First-principles data

Q: What does r2SCAN+rVV10 give for amorphous zirconium lanthanum oxide (La/(Zr+La) = 0.2) (remark: a learned potential made the glass)?
A: The density is 5.649 g/cm³, the Young's modulus is 119 GPa, the mean coordination of the cations is 6.61, the mean bond length is 2.213 Å and the formation energy is -3.70 eV/atom.

Q: What does r2SCAN+rVV10 give for amorphous In60Si30Zn10 oxide (remark: a learned potential made the glass)?
A: The density is 5.514 g/cm³, the Young's modulus is 90.8 GPa, the mean coordination of the cations is 5.07, the mean bond length is 2.024 Å and the formation energy is -2.18 eV/atom.

Q: What does a learned potential give for a-SiScON (28.3 at.% Si, 10.5 at.% Sc, 39.2 at.% O and 22 at.% N)?
A: The density is 2.929 g/cm³, the number density is 80.15 atoms/nm³ and the mean coordination of the cations is 4.419.

Q: What does r2SCAN+rVV10 give for amorphous lanthanum zirconium hafnium oxide (Zr/(La+Zr+Hf) = 0.29, Hf/(La+Zr+Hf) = 0.14) (remark: a learned potential made the glass)?
A: The density is 6.453 g/cm³, the Young's modulus is 101 GPa, the mean coordination of the cations is 6.59, the mean bond length is 2.344 Å and the formation energy is -3.73 eV/atom.

Task: estimate the r2SCAN result for Fe–Si–B metallic glass (64 at.% Fe, 9 at.% Si and 27 at.% B) (remark: a learned potential made the glass).
Answer: density 6.849 g/cm³, mean coordination 11.8, mean bond length 2.418 Å and formation energy -0.0480 eV/atom

Task: estimate the r2SCAN+rVV10 result for amorphous La60Si33Ti7 oxide (remark: a learned potential made the glass).
Answer: density 5.132 g/cm³, Young's modulus 77.8 GPa, mean coordination of the cations 5.97, mean bond length 2.279 Å and formation energy -3.53 eV/atom

Q: What does r2SCAN+rVV10 give for amorphous silicon germanium calcium oxide (Ge/(Si+Ge+Ca) = 0.1, Ca/(Si+Ge+Ca) = 0.08) (remark: a learned potential made the glass)?
A: The density is 2.471 g/cm³, the Young's modulus is 64.8 GPa, the mean coordination of the cations is 4.14, the mean bond length is 1.721 Å and the formation energy is -2.87 eV/atom.

Task: estimate the a learned potential result for amorphous aluminum silicon lanthanum oxide (Si/(Al+Si+La) = 0.42, La/(Al+Si+La) = 0.08).
Answer: density 2.888 g/cm³, number density 73.87 atoms/nm³ and mean coordination of the cations 4.396